| Crystal | Case | Method | Remark | Result |
|---|---|---|---|---|
| a-InGaZnO (In:Ga:Zn = 5:1:6) | Zn atom (bonded to 4 O; 2.76 Å from the defect) at interstitial H (charge -1; as a hydroxyl; nearest metals Zn at 2.3 Å, Zn at 2.4 Å, Zn at 2.5 Å, In at 2.5 Å and Zn at 2.8 Å) | r²SCAN | not checked against measurements; a learned potential made the glass; it may ionize in a larger cell; metals trap two of the electrons, and in HSE06 such forms are almost never as stable as charge +1; without the cell's charged background, about 0.2 eV higher per unit of positive charge; with the core hole its sign may differ | initial-state Zn 1s core-level shift (CLS) from the mean Zn binding energy in the defect-free film -0.25 eV; initial-state chemical shift of the Zn 1s XPS binding energy from the same atom's defect-free value -0.02 eV |
| amorphous oxide of In and Zn in the atomic ratio 1:2 | Zn atom (bonded to 5 O; 3.56 Å from the defect) at interstitial H (charge -1; as H on metal; nearest metals Zn at 1.6 Å, Zn at 1.9 Å, In at 2.2 Å, Zn at 3.0 Å and In at 3.4 Å) | r²SCAN | not checked against measurements; a learned potential made the glass; usually not the lowest form at this charge; without the cell's charged background, about 0.2 eV higher per unit of positive charge; with the core hole its sign may differ | initial-state Zn 1s core-level shift (CLS) from the mean Zn binding energy in the defect-free film 0.10 eV; initial-state chemical shift of the Zn 1s XPS binding energy from the same atom's defect-free value -0.41 eV |
| amorphous In-Ga-Zn oxide (In:Ga:Zn = 3:1:1) | Zn atom (bonded to 4 O; 2.35 Å from the defect) at an O vacancy (charge 0; the missing O was bonded to 2 In and 2 Zn; nearest metals In at 1.6 Å, In at 1.8 Å, Zn at 2.3 Å, Zn at 2.5 Å and Zn at 3.2 Å) | r²SCAN | not checked against measurements; a learned potential made the glass; includes a lasting rearrangement of the glass; with the core hole its sign may differ | initial-state Zn 1s core-level shift (CLS) from the mean Zn binding energy in the defect-free film 0.24 eV; initial-state chemical shift of the Zn 1s XPS binding energy from the same atom's defect-free value 0.53 eV |
| amorphous oxide of In and Zn in the atomic ratio 1:3 | Zn atom (bonded to 3 O; to 4 O without the defect; 1.77 Å from the defect) at an O vacancy with one H 4.1 Å away (charge -1; as H on metal; the missing O was bonded to 1 In and 3 Zn; the metals nearest to the vacant site are In at 1.4 Å, Zn at 1.8 Å, Zn at 2.1 Å, Zn at 2.7 Å and Zn at 3.3 Å) | r²SCAN | not checked against measurements; a learned potential made the glass; it may ionize in a larger cell; metals trap two of the electrons, and in HSE06 such forms are almost never as stable as charge +1; without the cell's charged background, about 0.2 eV higher per unit of positive charge; with the core hole its sign may differ | initial-state Zn 1s core-level shift (CLS) from the mean Zn binding energy in the defect-free film 0.58 eV; initial-state chemical shift of the Zn 1s XPS binding energy from the same atom's defect-free value 0.74 eV |
| amorphous InGaZnO4 | Zn atom (bonded to 4 O; 2.55 Å from the defect) at an O vacancy with one H 2.2 Å away (charge -1; as H on metal; the missing O was bonded to 1 In, 1 Ga and 1 Zn; the metals nearest to the vacant site are In at 1.6 Å, Ga at 1.7 Å, Zn at 2.5 Å, Zn at 2.7 Å and Ga at 3.7 Å) | r²SCAN | not checked against measurements; a learned potential made the glass; metals trap two of the electrons, and in HSE06 such forms are almost never as stable as charge +1; without the cell's charged background, about 0.2 eV higher per unit of positive charge; with the core hole its sign may differ | initial-state Zn 1s core-level shift (CLS) from the mean Zn binding energy in the defect-free film 0.31 eV; initial-state chemical shift of the Zn 1s XPS binding energy from the same atom's defect-free value 0.52 eV |
| amorphous In-Ga-Zn oxide (In:Ga:Zn = 4:2:3) | Zn atom (bonded to 4 O; 3.39 Å from the defect) at an O vacancy with one H 3.7 Å away (charge -1; as H on metal; the missing O was bonded to 1 In, 1 Ga and 2 Zn; the metals nearest to the vacant site are Zn at 1.6 Å, In at 2.0 Å, In at 2.2 Å, Zn at 2.3 Å and Ga at 3.0 Å) | r²SCAN | not checked against measurements; a learned potential made the glass; it may ionize in a larger cell; metals trap two of the electrons, and in HSE06 such forms are almost never as stable as charge +1; without the cell's charged background, about 0.2 eV higher per unit of positive charge; with the core hole its sign may differ | initial-state Zn 1s core-level shift (CLS) from the mean Zn binding energy in the defect-free film 0.24 eV; initial-state chemical shift of the Zn 1s XPS binding energy from the same atom's defect-free value 0.01 eV |
| amorphous oxide of Ga and Zn in the atomic ratio 5:1 | Zn atom (neighbours O at 1.93, 2.00, 2.03 and 2.07 Å; nearest metal Ga at 2.83 Å), melt-quench model no. 4, without defects | r²SCAN | not checked against measurements; a learned potential made the glass | initial-state Zn 1s core-level shift (CLS) from the mean Zn binding energy in the defect-free film 0.08 eV |